Simulation summary

| compound | system | theory | remark | result |
|---|---|---|---|---|
| rearranged form of bare monoclinic HfO2(001), then modified (added HCl: 0.9 per nm²) | recoil ejection of Cl from the surface, chlorine at a depth of 0.86 Å from the slab's highest atom, attached through 2 Cl–Hf bonds, recoiling perpendicularly outward, 0 K, 1.06 nm² cell | r²SCAN molecular dynamics | not checked against measurements; the fragment may still share charge with the slab where its flight was stopped | outward kinetic energy of escaped chlorine (estimated, 6.909 eV recoil) 0.05 eV |
| AlN(0001), with NH2 on three in four of the top Al atoms and NH3 on the rest, then modified (NH2 replaced by Cl: 1.0 per nm²) | recoil ejection of Cl from the surface, momentum imparted along the outward normal to Cl lying 0.22 Å below the uppermost atom and held to the surface by 1 Cl-Al bond, 1.00 nm² surface cell at 0 K | r²SCAN molecular dynamics | not checked against measurements; it probably comes clear as an ion, and the cost of making it neutral is counted | outward kinetic energy of escaped chlorine (estimated, 6.736 eV recoil) 0.01 eV |